Computed values

| Crystal | Space group | Functional | Hyperbolic spectral bandwidth Δ(ħω) [eV] | avg. Im ε_inter for λ from 800 to 2500 nm |
|---|---|---|---|---|
| Ta4AgS8 | P6_3/mmc | DFT-r2SCAN | 0.00 | 7.0 |
| LaGa4Al | Cmcm | DFT-r2SCAN | 0.00 | 69 |
| MgNiCu | Imma | DFT-r2SCAN | 0.00 | 38 |
| Ag7Ca2 | Cmcm | DFT-r2SCAN | 0.00 | 42 |
| Mo5WV6 | Immm | DFT-r2SCAN | 0.00 | 32 |
| Pt4PdCa5 | P4/mmm | DFT-r2SCAN | 0.00 | 46 |
| YNiSi | P-6m2 | DFT-r2SCAN | 0.25 | 27 |
| CaCu5-type Cu5Y | - | DFT-r2SCAN | 0.00 | 38 |